DFT results

1. cristobalite-type BPO4, under biaxial strain of +1.6% in the (001) plane, other dimensions fixed: PBEsol energy relative to the unstrained cell 1.086 meV/atom, mean in-plane stress, positive in tension 1.627 GPa
2. NiCl2 (Fm-3m), at 3 GPa: rev-vdW-DF2 mean Fermi velocity 1.774 10⁵ m/s, largest spin moment on one atom 1.353 μB, enthalpy relative to the R-3m structure 533.4 meV/atom; vs measured: NiCl2 (CdCl2 type, R-3m) at ambient pressure: ordered moment 2.11 μB (for Ni)
3. hcp Lu, at 4 GPa: PBEsol density of states within about 0.2 eV of the Fermi level 1.566 states/eV per atom, Drude plasma energy (mean over directions) 4.733 eV, Drude plasma energy (in the basal plane) 4.028 eV, Drude plasma energy (along c) 5.896 eV, resistivity times mean free path, ρλ (mean over directions) 8.763 10⁻¹⁶ Ω m², resistivity times mean free path, ρλ (in the basal plane) 12.35 10⁻¹⁶ Ω m²
4. Ba3S2Se (P-6m2): PBEsol formation energy -2.1 eV per atom
5. Ga7AlP8 (P-4m2): GFN1-xTB (tight binding) volume 22 Å³ per atom
6. GeSi11 (Pmm2): PBEsol computed band gap 0.4 eV
7. BaSrOTe (P4/mmm): PBE density 4.777 g/cm³, mean distance to the nearest neighbour 3.097 Å, lattice constant a 4.380 Å, lattice constant c 6.677 Å, mean distance from the Te site to its 6 nearest neighbours 3.178 Å
8. PbO, 2D slab, both in-plane lattice constants changed by +1%: AM05 energy relative to the unstrained cell 1.303 meV/atom, mean in-plane stress, positive in tension 0.492 N/m